crystal & space group & system & functional & remark & result \\
\hline
SnO2 (P42/mnm) with Cl on 2.08% of the O sites (1.1×10²¹ cm⁻³) & - & periodic array of neutral dopants, at the undoped r2SCAN lattice, site symmetry mm2, no spin-orbit coupling & DFT (r2SCAN) & the same calculation in HSE06 missed its lab check; another form is close in energy, and other methods may prefer it & optical band gap widening of the undoped host with the same number of electrons in the rigid-band model 1.486 eV; Drude effective mass of the dopant-free host with as many conduction electrons, modelled with rigid bands 0.405 m_0; unscreened ħω_p (undoped host, rigid bands, same electron concentration) 1.98 eV \\
As1 In1 & - & P$_{\mathrm{i}}$ & DD-RSH-CAM + a hydrogenic model with r²SCAN's band mass & a lower state may be missing; spin-orbit coupling matters here, and is left out; this method missed its lab check & transition level ε(0/+) measured from the VBM 0.53 eV; transition level ε(0/+) measured down from the CBM 0.00 eV \\
conversion of [SnF$_{2}$(OH)$_{4}$]²⁻ and HF to [SnF$_{3}$(OH)$_{3}$]²⁻ and H$_{2}$O in the aqueous phase & - & - & ωB97M-V/SMD//B3LYP-D4 with no outer waters & not checked against measurements, and ωB97M-V/SMD's mean absolute error on binding constants is 8.1 log units & log K at 25 °C 10.1; ΔG° of reaction at 25 °C -57.8 kJ mol⁻¹ \\
nonpolar Pbcn phase of Hf$_{0.5}$Zr$_{0.5}$O$_{2}$ with 3.12% cation-site Ga and 1.56% anion-site F substitution & - & unstressed, disorder represented by a single Zr$_{16}$Hf$_{15}$GaO$_{63}$F quasirandom cell & HSE06 on r²SCAN+rVV10 geometries & not checked against measurements & E − E_Pca2_1 13.5 meV per formula unit \\
tetragonal Si1 Ti3 & P4$_{2}$/n & - & rev-vdW-DF2 & - & top of the phonon spectrum, neglecting LO/TO splitting 397 cm^-1; phonon zero-point energy 0.043 eV per atom; vibrational entropy S$_{vib}$(298 K), per mol f.u. 104.8 J/(mol K) \\
water-induced Si–C bond rupture in a low-κ organosilicate modeled as a Si(OSiH$_{3}$)(OH)$_{2}$-CH$_{3}$ cluster in aqueous solution & - & 3 further explicit waters, in pure water, a second alternative to the lowest path found, dissociative path & DLPNO-CCSD(T)/CBS//B3LYP-D4 plus ωB97M-V/SMD solvation & this method missed its lab check; rough, as a constrained structure stands in for a saddle & activation free energy at 25 °C (largest rise from the reactants or any earlier minimum) 219.6 kJ mol⁻¹ \\
H/Ru(0001) (1 ML, fcc hollow) & - & C atom (in C4H9O; bonded to 2 H and 2 C; one of 2 alike) of reacted butanal (turned into C4H9O (with H from the slab, on Ru)), θ = 0.99 nm⁻² & PBEsol ΔSCF on r²SCAN+rVV10 geometries & its lab check passed, but had no case like this; other products may be lower; the hole is probably overscreened in this small cell & Fermi-referenced C 1s XPS binding energy calibrated to a single measured peak 284.66 eV \\
cubic Al1 Ru1 & Pm$\bar{3}$m & Cr$_{\mathrm{Ru}}$ & RPBE + defect scattering theory & not checked against measurements & specific residual resistivity (dilute limit) 4.23 μΩ cm per at.% \\